{"compound": "hexagonal NiRuW", "space_group": "P-6m2", "method": "r2SCAN", "ρ_calc [g/cm3]": 14.39}
{"compound": "ScNi3H", "space_group": "P63/mmc", "method": "r2SCAN", "bulk modulus [GPa]": 164}
{"compound": "orthorhombic Al2Ge", "space_group": "Immm", "method": "r2SCAN", "theoretical band-gap energy [eV]": 0.00}
{"compound": "orthorhombic In2O3W", "space_group": "Pmmm", "method": "r2SCAN", "enthalpy of formation [eV/atom]": -1.44}
{"compound": "cubic Fe7Ge", "space_group": "Im-3m", "method": "r2SCAN+rVV10", "average volume per atom [Å3/atom]": 11.8}
{"compound": "cubic antimony trioxide", "method": "diffusion Monte Carlo on cohesion (with LDA's fixed nodes, against r2SCAN+rVV10)", "diffusion Monte Carlo correction to the cohesive energy [eV/atom]": -0.14}
{"compound": "tetragonal Mn4O10Si", "space_group": "P-421m", "method": "r2SCAN+U", "bulk modulus [GPa]": 260}
{"compound": "hexagonal CuO2Sr", "space_group": "P6/mmm", "method": "r2SCAN", "noncollinear (NCL) energy gain ΔE vs. the lowest collinear (CL) state [meV per magnetic atom]": 7.1, "noncollinear stabilization energy with the crystal structure held fixed [meV per magnetic atom]": 8.4, "stabilisation energy of non-coplanar magnetic order with respect to the lowest-energy planar or collinear order [meV per magnetic atom]": 0.0, "energy lowering from the trial's own spin structure to the most stable one found, whether collinear or non-collinear [meV per magnetic atom]": 7.1, "relative spin angle θ for the closest neighbors that are not collinear [°]": 120, "net magnetic moment per magnetic atom with unconstrained spin directions [Bohr magnetons]": 0.00}
{"compound": "hexagonal N2Ta2Zr", "space_group": "P63/mmc", "system": "(10-11) facet", "method": "PBEsol", "surface energy per unit area [J/m2]": 2.63}
{"compound": "orthorhombic Bi2CMg5", "space_group": "Pnma", "method": "r2SCAN+rVV10", "average volume per atom [Å3/atom]": 20.9}
{"compound": "rhombohedral barium nitride", "space_group": "R-3c", "experiment": "Ba3N2 (phase not stated): density 4.78 g/cm³ (298 K)", "method": "r2SCAN", "ρ_calc [g/cm3]": 5.52, "cohesive energy E_c [eV/atom]": 3.64}
{"compound": "trigonal Ga2Sc3", "space_group": "P-3m1", "method": "r2SCAN", "bulk modulus [GPa]": 67}
{"compound": "orthorhombic Se5Sr3Zr", "space_group": "Pnma", "method": "r2SCAN", "magnetization M [μB per atom]": 0.00}
{"compound": "NaSbF6", "space_group": "R-3", "method": "HSE06", "theoretical band-gap energy [eV]": 7.79}
{"compound": "monoclinic Mn2O5P", "space_group": "C2/c", "method": "HSE06", "enthalpy of formation [eV/atom]": -2.18}
{"compound": "Ti2MoN4", "space_group": "Cmcm", "method": "r2SCAN", "ρ_calc [g/cm3]": 5.94, "cohesive energy E_c [eV/atom]": 6.03, "density of states at the Fermi level [per eV per atom]": 0.36}
{"compound": "orthorhombic GaSi5", "space_group": "Cmce", "method": "r2SCAN", "ρ_calc [g/cm3]": 2.88, "E_hull (compound itself excluded from the hull) [meV per atom]": 23, "cohesive energy E_c [eV/atom]": 4.34, "density of states at the Fermi level [per eV per atom]": 0.07}
{"compound": "monoclinic Al2N4W", "space_group": "P21/c", "method": "r2SCAN", "ρ_calc [g/cm3]": 5.32, "E_hull (compound itself excluded from the hull) [meV per atom]": 125, "cohesive energy E_c [eV/atom]": 5.91}
{"compound": "MnCr5N3", "space_group": "Cm", "system": "double counting: following, bands: pbesol, kelvin: 600", "method": "PBEsol+DMFT at 600 K", "magnetic-ion contribution to the states at the poorer edge of the DMFT gap (0 if there is no gap or a wide band sets it) [%]": 0.00}
{"compound": "monoclinic FeSc", "space_group": "P21/m", "method": "r2SCAN", "enthalpy of formation [eV/atom]": -0.08}
{"compound": "In2W3N6", "space_group": "Cm", "method": "r2SCAN", "average volume per atom [Å3/atom]": 11.7}
{"compound": "tetragonal At5GaMg", "space_group": "I-4", "method": "r2SCAN+rVV10", "enthalpy of formation [eV/atom]": -0.58}
{"compound": "monoclinic AgN2NaS2Zr2", "space_group": "Pm", "method": "r2SCANh", "magnetization M [μB per atom]": 0.00}
{"compound": "hexagonal Fe3MnNb2", "space_group": "P63/mmc", "system": "(21-30) facet", "method": "r2SCAN", "surface energy per unit area [J/m2]": 2.67}
{"compound": "alpha-potassium nitrate", "method": "r2SCAN+rVV10", "bulk modulus [GPa]": 23}
{"compound": "orthorhombic O7STi2", "space_group": "Cccm", "method": "r2SCAN", "enthalpy of formation [eV/atom]": -2.51}
{"compound": "tetragonal Al12TaV3", "space_group": "P42/mnm", "method": "PBEsol", "enthalpy of formation [eV/atom]": -0.29}
{"compound": "orthorhombic CdFe2O6Sn", "space_group": "Pbcm", "method": "r2SCAN+U", "average volume per atom [Å3/atom]": 11.9}
{"compound": "rhombohedral Ca3NiSi6", "space_group": "R3m", "method": "r2SCAN", "average volume per atom [Å3/atom]": 20.5}
{"compound": "monoclinic Ga3P4", "space_group": "Cm", "method": "r2SCAN+rVV10", "enthalpy of formation [eV/atom]": -0.41}
{"compound": "orthorhombic GaMnSi", "space_group": "Cmmm", "method": "r2SCAN", "magnetization M [μB per atom]": 0.00}
{"compound": "cubic AlLaMgTb", "space_group": "F-43m", "method": "r2SCAN", "remark": "4f moments left out", "magnetization M [μB per atom]": 0.00}